Q: What does DFT (PBEsol) give for Mg$_4$Pd$_2$GaAl (P$\bar{6}$m2, No. 187)?
A: The mean atomic volume is 18 Å³ per atom.

Task: estimate the DFT (r2SCAN) result for Zr$_3$MoIr$_2$ (Cmmm, No. 65) (remark: without LO-TO splitting).
Answer: maximum zone-center phonon frequency (no LO-TO splitting) 227 cm^-1

Task: estimate the DFT (r2SCAN) result for Hf$_5$C$_2$Ge$_2$Sn (R3m, No. 160).
Answer: formation energy from the elements -0.1 eV per atom

Q: What does r2SCAN+rVV10 give for NiMoP$_2$ (P6$_3$/mmc, No. 194)?
A: The density of states within about 0.2 eV of the Fermi energy is 0.267 states/eV per atom.

Task: estimate the mBJ result for K$_2$RbSc$_3$Te$_6$ (Cm, No. 8) (remark: doubtful).
Answer: electron effective mass 0.84 mₑ

Q: What does r2SCAN+D4 give for SbAsN$_2$O$_2$ (P1, No. 1)?
A: The computed energy gap is 2.2 eV.

Task: estimate the SG4 result for double perovskite NaLa$_2$TaO$_6$ (-0.8% biaxial strain in the (010) plane).
Answer: strain energy E$_s$ 1.047 meV per atom and mean in-plane stress (negative in compression) -1.327 GPa

Q: What does DFT (PBEsol) give for In2B2P3Sb (R3m)?
A: The mean atomic volume is 20 Å³ per atom.